Computed values

1. α-cristobalite SiO2(101) with 4.9 single silanols per nm², band of the rock of CH2 bonded to C and N (mixed with the rock of CH3 bonded to C; one mode per cell) at the reacting site before the step O-Hf(NEtMe)(OH)2* + H2O → O-Hf(OH)3* + HNEtMe (earlier: Hf(NEtMe)4 binds at O-H and loses NEtMe as HNEtMe, then H2O replaces the grafted group's NEtMe with OH, releasing HNEtMe (twice)), 1.6 nm² cell: PBEsol (remark: not checked against measurements; rough, from few k-points) per-cell infrared absorption intensity summed over x and y in the surface plane 4.7 km/mol